Computed values

crystal  space group  case  theory  remark  E_surf [J/m²]  expt.
In₂NP (11-20)  P3m1, #156  5.8 Å film  PBE+D3  doubtful: it includes the strain energy of another functional's geometry  0.73  -
tetragonal strontium titanate (1 0 0)  I4/mcm, #140  8.3 Å film  DFT (r2SCAN)  -  1.24  -
CrFeSi₂ (0 0 1)  P2₁, #4  4.5 Å film  MACE-MPA-0 (machine-learned potential)  -  1.94  -
C54 titanium digermanide (0 0 1)  -  10.9 Å film  DFT (PBE)  doubtful: it includes the strain energy of another functional's geometry  1.44  -
AlInPAs (0 1 0)  Cc, #9  4.1 Å film  SevenNet-l3i5+D3(BJ) (machine-learned potential)  -  0.75  -
Al₃In₂P₅ (1 0 0)  Imm2, #44  8.0 Å film  PET-OMat-S (machine-learned potential)  -  0.74  -
Al₂NiLi (1 1 0)  Fm-3m, #225  6.2 Å film  DFT (PBEsol)  doubtful: it includes the strain energy of another functional's geometry  1.41  -
In₂AsSb (11-20)  P3m1, #156  4.4 Å film  PET-OMat-S+D3(BJ) (machine-learned potential)  -  0.48  -
Co (cobalt)  Fm-3m, #225  (1 1 0) face, 6.1 Å film  DFT (PBE)  doubtful: it includes the strain energy of another functional's geometry  3.26  Co (Fm-3m): mean surface energy 2.282 J/m² (high temperature, near melting point)
Na₆SbBi (11-20)  P-6m2, #187  10.7 Å film  DFT (LDA)  doubtful: it includes the strain energy of another functional's geometry  0.41  -
AlGaN₂ (11-20)  P3m1, #156  7.9 Å film  PET-OMat-S (machine-learned potential)  -  1.97  -
BaZnO₂ (barium zincate)  P3₁21, #152  (10-10) face, 6.8 Å film  rigid-ion Morse (force field)  -  1.13  -